Calculated properties

Compound; Space group; System; Functional; Remark; Result
zinc-blende ZnS(110) with 1 ML of H2S (one per surface Zn), one-third dissociated into SH and H; -; "band of the bend of SH bonded to Si and Zn (mixed with the rock of CH3 bonded to Si; the higher in wavenumber of 2 such; one mode per cell) at the reacting site after the step S-H* + SiMe3(NMe2) → S-SiMe3* + HNMe2, 1.2 nm² cell"; rev-vdW-DF2; "not checked against measurements; the product may have lower forms"; infrared intensity (per cell, field normal to the surface) 1.0 km/mol
monoclinic HfO2; #14; H_i-Nb_Hf associate, charge -1, spin 1/2, about C1 symmetry; PBEsol on HSE06 geometries; -; "net spin on all the H atoms 0.00 electrons; net spin on all the Hf atoms 0.08 electrons; net spin on all the Nb atoms 0.70 electrons; net spin on all the O atoms 0.22 electrons"
beta-Si3N4; P63/m; vacancy of N next to interstitial H, on the N site with 3 Si neighbours at a mean 1.73 Å, net spin 0 μB at charge 0 and 1 μB at charge -1, in a metastable form at charge -1; DD-r2SCAN; "one charge is never the lowest (negative U); such values missed their lab check"; "emission width at 0 K (electron capture at charge 0) 0.53 eV; emission width at 0 K (hole capture at charge -1) 0.56 eV"
Hf monomer at an A step (square microfacet) on Ru(0001); -; -; transition-state theory on r2SCAN+rVV10 with PBEsol's prefactor; "this method missed its lab check on barriers; the slab's magnetism may be an artefact"; "rate per path of descending the step by a hop (25 °C) 0.027 s⁻¹; rate per path of descending the step by a hop (100 °C) 16 s⁻¹; rate per path of descending the step by a hop (250 °C) 23000 s⁻¹; rate per path of descending the step by a hop (400 °C) 1.3e+06 s⁻¹"
TiSi2; #70; freestanding 1.24-nm-thick (010)-oriented thin film, with a the shortest axis and c the longest, 18 atomic layers, both faces Si-terminated and cut 0.72 Å above the next Ti layer, with 4.9 O atoms/nm² adsorbed in an ordered layer on the top face, 300 K, current along [100]; PBEsol on rescaled r2SCAN geometries; not checked against measurements; "ballistic conductance per width 8.39 G₀/nm; ballistic conductance per cross-sectional area 0.528 ×10¹⁵ S/m²; ratio to the bulk's ballistic conductance per area 0.786; ratio to the bulk's conductivity (at the same constant relaxation time) 0.550; ratio to the clean film's ballistic conductance (along the same crystal direction) 0.895"
reaction Si2H6* → SiH3SiH2* + H* on Si-terminated tetragonal MoSi2(112) precovered with 3.6 (Cp) per nm²; -; 1.65 nm² cell; optB88-vdW//rev-vdW-DF2; "the same calculation in rev-vdW-DF2 missed its lab check on clean surfaces' barriers; the layer rearranges into a higher form than its reference, and a lower one may exist; the search may have missed a lower arrangement of the layer"; "activation barrier from the adsorbed reactant 1.18 eV; reverse activation barrier from the separately adsorbed products 1.03 eV; energy of the transition state relative to the gas-phase reactant 0.74 eV"
antipolar orthorhombic (Pbca) HfO2 with Nd on 6.25% of the cation sites and compensating vacancies on 1.56% of the O sites; -; clamped to the polar phase's (111) plane at 0% biaxial strain, in its own lowest orientation, one quasi-random Hf30Nd2O63 cell; DFT (PBEsol); not checked against measurements; energy relative to the polar Pca21 film -10.3 meV per formula unit
a C dangling bond (backed by three Si) near the interface of SiO2 on the polar faces of 4H-SiC; -; 0.8 Å into the 4H-SiC from interface 2, the C face, (000-1), of 4H-SiC against SiO2, total charge 0, reaction: C-H + HF → C-F + H2; HSE06 hybrid DFT; "one path at one site in one model; not checked against measurements"; "forward barrier 5.23 eV; reverse barrier 2.98 eV; reaction energy (final less initial state) 2.25 eV"
monoclinic ZrO2; -; Pt_Zr, net spin 1 μB at charge -3 and 0 μB at charge -4, in a metastable form at charge -4; DD-r2SCAN; "one charge is never the lowest (negative U); it has rearranged away from the named sites; a lower electronic state was found; such values missed their lab check"; vertical photoionization energy (electron release from charge -4) 2.51 eV
amorphous In-Zn oxide (In:Zn = 5:1); -; "O atom (bonded to 3 In and 1 Zn; 3.93 Å from the defect) at an O vacancy with one H 2.3 Å away (charge -1; as H on metal; the missing O was bonded to 1 In and 2 Zn; the metals nearest to the vacant site are Zn at 1.5 Å, Zn at 1.6 Å, In at 1.8 Å, In at 3.0 Å and In at 3.7 Å)"; LAK on r2SCAN geometries; "such values missed their lab check; a learned potential made the glass; it may ionize in a larger cell; metals trap two of the electrons, and in HSE06 such forms are almost never as stable as charge +1"; quadrupole coupling C_Q of ¹⁷O 3.24 MHz
clean InP(110) surface; -; "reaction Mg(C5H5)2(g) → MgC5H5* + C5H5* (dissociative adsorption; MgC5H5 goes to the In atom and C5H5 to the P atom) at two top atoms that face each other across a trough (bare In and bare P), 1.47 nm² cell"; r2SCAN+rVV10; "this method missed its lab check on barriers; a lower path may exist"; "activation barrier (from an intermediate) 1.28 eV; transition-state energy (relative to the separated reactants) 0.13 eV; reverse barrier (from an intermediate) 0.30 eV; overall barrier (largest rise from any state to a later one) 1.28 eV"
substitutional titanium impurity at the Σ5 (310)[001] symmetric tilt grain boundary in face-centered cubic copper; -; one Ti atom per 0.20 nm² of boundary, pulled along its normal at 0 K with the lateral lattice held, 40-site bicrystal 3.6 Å across at its narrowest with boundaries 12 Å apart, strain counted from the clean bicrystal's length; r2SCAN meta-GGA; not fully relaxed; "radius of the largest void, to the nearest nucleus (at 21% strain) 2.7 Å; largest lateral slip between neighbouring atoms (at 21% strain) 1.2 Å"
layered hexagonal Zn0.67Mg0.33O alloyed with Sr (4.17% of the cation sublattice), flat layers imposed; -; stress-free, one quasi-random Zn30Mg16Sr2O48 cell; DFT-LDA; not checked against measurements; "lattice constant a 3.434 Å; lattice constant c 4.349 Å"
amorphous gallium zinc oxide with an atomic Ga:Zn ratio of 1:2; -; "Ga atom (bonded to 5 O; 3.43 Å from the defect) at interstitial H (charge +1; as a hydroxyl; nearest metals Zn at 2.5 Å, Zn at 2.5 Å, Zn at 2.5 Å, Zn at 2.8 Å and Zn at 2.8 Å)"; LAK on r2SCAN geometries; "such values missed their lab check; a learned potential made the glass"; quadrupole coupling C_Q of ⁷¹Ga 16.6 MHz
amorphous In-Ga-Zn oxide (In:Ga:Zn = 1:4:1); -; "O atom (bonded to 2 In and 2 Zn; to 2 In and 1 Zn without the defect; 2.82 Å from the defect) at interstitial H (charge -1; as a hydroxyl; nearest metals Zn at 2.4 Å, Ga at 2.5 Å, Zn at 2.6 Å, Ga at 2.6 Å and In at 3.1 Å)"; HSE06 on r2SCAN geometries; "such values missed their lab check; a learned potential made the glass; metals trap two of the electrons, and in HSE06 such forms are almost never as stable as charge +1; includes a lasting rearrangement of the glass"; quadrupole coupling C_Q of ¹⁷O 3.78 MHz
clean Mo(110); -; band of the antisymmetric N-H stretch of NH2 bonded to Mo and N (one mode per cell) at the reacting site after the step N2H4 → NHNH2* + H* (N2H4 dissociates at a bond to H), 1.1 nm² cell; rev-vdW-DF2; "such values missed their lab check in r2SCAN+rVV10; the product may have lower forms"; harmonic wavenumber 3324 cm-1
HCHO* dissociation to CH2* + O* on CH2CHCH2/Ir(111) with 2.9 CH2CHCH2 species/nm²; -; 1.03 nm² cell; harmonic transition-state theory on RPBE//rev-vdW-DF2; -; "log10 of the forward rate constant in s⁻¹ (200 °C) 1.9; log10 of the forward rate constant in s⁻¹ (300 °C) 3.9; log10 of the forward rate constant in s⁻¹ (400 °C) 5.2; log10 of the backward rate constant in s⁻¹ (300 °C, per site at unit coverages) 1.7"
alpha-Al2O3; -; Pt_i, net spin 0 μB at charge +2 and 1 μB at charge +1; HSE06 hybrid DFT; such values missed their lab check; "emission width at 0 K (electron capture at charge +2) 0.58 eV; emission width at 0 K (hole capture at charge +1) 0.60 eV"
amorphous indium gallium oxide with an atomic In:Ga ratio of 1:1; -; "In atom (bonded to 5 O; 2.66 Å from the defect) at interstitial H (charge +1; as a hydroxyl; nearest metals Ga at 2.4 Å, In at 2.6 Å, In at 2.6 Å, In at 2.7 Å and In at 2.9 Å)"; r2SCAN meta-GGA; "such values missed their lab check, which had only other elements; a learned potential made the glass"; "quadrupole coupling C_Q of ¹¹⁵In -204 MHz; field-gradient asymmetry η 0.68"
amorphous In2O3; -; "O atom (bonded to 4 In; 2.59 Å from the defect) at interstitial H (charge -1; as H on metal; nearest metals In at 1.9 Å, In at 2.0 Å, In at 2.9 Å, In at 3.3 Å and In at 3.4 Å)"; LAK on r2SCAN geometries; "such values missed their lab check; a learned potential made the glass; the structure isn't a minimum in HSE06; usually not the lowest form at this charge"; quadrupole coupling C_Q of ¹⁷O 2.39 MHz
amorphous In-Ga oxide (In:Ga = 1:2); -; O atom (neighbours Ga at 1.98 Å (which has 5 O), In at 2.13 Å (5 O), Ga at 2.14 Å (6 O), In at 2.22 Å (6 O)), defect-free, quenched sample 2, 1 eV broadening, energy scale calibrated to ZnO's measured peak; LAK with a full core hole on r2SCAN geometries; "such values missed their lab check; a learned potential made the glass"; "onset of the O K-edge absorption (where the cross-section reaches 0.25 Mb) 532.00 eV; centroid of the O K-edge absorption (over 528 to 548 eV) 538.45 eV; peak energy of the O K-edge absorption (1st of 3 peaks) 533.7 eV; peak energy of the O K-edge absorption (2nd of 3 peaks) 535.3 eV; peak energy of the O K-edge absorption (3rd of 3 peaks) 537.9 eV"
ScAl; #221; lithium diffusion by exchange with a vacancy, on Al's site, paired with a vacancy of Al; r2SCAN meta-GGA; "not checked against measurements; the whole cell distorts, so it may depend on the cell's size; an upper bound; activation energies built on it missed their lab check"; "migration barrier (in all three dimensions) 2.90 eV; top of the highest hop in which the guest moves (above the lowest guest-vacancy pair) 1.91 eV"
bare (100) surface of ZrN; -; ordered monolayer of the phosphonic acid C6H7O3P (R-PO(OH)2 → RPO3H* + ½ H2, R = phenyl); optB88-vdW on rev-vdW-DF2 geometries; "not checked against measurements; a small difference, which magnifies errors"; "reaction energy per added molecule (on going from 3.18 to 3.82 per nm², negative if favourable) -4.8 eV; reaction energy per added molecule (on going from 3.82 to 4.77 per nm², negative if favourable) -4.4 eV"
a-InGaZnO4 at a low density of 5.24 g/cm³; -; "Zn atom (bonded to 4 O; 2.96 Å from the defect) at an O vacancy holding one H (charge -1; as H on metal; the missing O was bonded to 1 In, 1 Ga and 1 Zn; nearest metals Ga at 1.5 Å, Zn at 1.7 Å, In at 2.3 Å, Zn at 3.0 Å and Zn at 3.3 Å)"; LAK on r2SCAN geometries; "such values missed their lab check; a learned potential made the glass; it may ionize in a larger cell; metals trap two of the electrons, and in HSE06 such forms are almost never as stable as charge +1"; quadrupole coupling C_Q of ⁶⁷Zn -16.0 MHz
Ge(111) with a single fluorine atom chemisorbed on each first-layer germanium atom; -; "etch step (*Ge)2GeF2 + H(g) → (*Ge)GeHF2 + *Ge• (H• breaking the Ge-Ge back bond; once the site has reacted with 1 F2), 1.25 nm² cell"; r2SCAN+rVV10; "not checked against measurements; an adsorbed atom starts beneath the surface"; "reaction energy (from the separated reactants to the product) -1.39 eV; reaction energy (from the separated reactants to the product, at the best site found) -1.59 eV"
the aqueous conversion of [Mn(C2H8N2)(OH)(H2O)2]⁺ (distorted trigonal bipyramidal, sextet, ligand bound by 2 amine N) to [Mn(C2H8N2)(OH)(H2O)]⁺ (tetrahedral, sextet, ligand bound by 2 amine N); -; "balanced by liquid water; ligand, in any protonation state: ethylenediamine"; LC-ωPBE-D3(BJ)/SMD//B3LYP-D4 with no outer waters; not checked against measurements; standard Gibbs energy change at 25 °C 2.4 kJ/mol
O vacancy near the interface of La-doped HfO2/SiO2 on Si(001); -; 4.8 Å into the amorphous HfO2 from interface 2, the first interface of SiO2 with HfO2, total charge 0, reaction: the O vacancy + H2 → 2 H on its cations; HSE06 + transition-state theory with a kT/h prefactor; "one path at one site in one model; the reactants have a lower arrangement; not checked against measurements"; "log10 of the zero-point-corrected forward rate per second (at 125 °C) 10.0; log10 of the zero-point-corrected forward rate per second (at 400 °C) 11.4"
Mo3Al; #223; freestanding 0.61-nm-thick (110)-oriented thin film, 7 atomic layers, both faces Mo-terminated and cut 0.87 Å above the next Al layer; PBEsol on rescaled r2SCAN geometries; this method missed its lab check on elements' work functions; work function 3.87 eV
wurtzite AlN; #186; Sr_Al, charge +1, spin 1, about Cs symmetry, nucleus: Sr with 5 N at 2.28 to 2.90 Å, part of the defect, 2.3 Å from the atom with the most spin; DD-PBE0 on HSE06 geometries; -; "quadrupole coupling eQVzz/h of ⁸⁷Sr -73.5 MHz; net spin on the atom (in its Voronoi cell) 0.106 electrons"
polar Pca2₁ HfO2 with cation-site fractions of 12.5% Al and 6.25% Mo; -; stress-free, one quasi-random Hf26Al4Mo2O64 cell; r2SCAN+rVV10; -; "volume per cation site 32.74 Å³; mean polar displacement of the anions from their fluorite sites 0.193 Å"
bilayer of GaSe-type GaInTe2 (Te-In-Ga-Te from the bottom) on GaSe-type GaInTe2 (Te-Ga-In-Te from the bottom) sliding from AbbA BaaB to AbbA CbbC stacking; -; sites lettered from the bottom, anions in capitals; DFT-LDA; not checked against measurements; "lattice constant (fixed at the lone layer's) 4.118 Å; sliding barrier (out of AbbA BaaB stacking) 23.85 meV per unit cell; sliding barrier per area (out of AbbA BaaB stacking) 1.624 meV/Å²; sliding barrier (out of AbbA CbbC stacking) 22.87 meV per unit cell; peak interlayer shear stress (out of AbbA BaaB stacking) 323 MPa"
single H trapped at an O vacancy in amorphous Sn–Zn–O with an Sn:Zn cation ratio of 2:1; -; charge -1, with H bonded to Sn at 1.72 Å, Zn at 2.11 Å, and 2.59 Å from the nearest O; r2SCAN meta-GGA; "a learned potential made the glass; this method's wavenumbers just missed their lab check"; "highest harmonic wavenumber of H 1766 cm-1; Bader charge of H -0.39 e"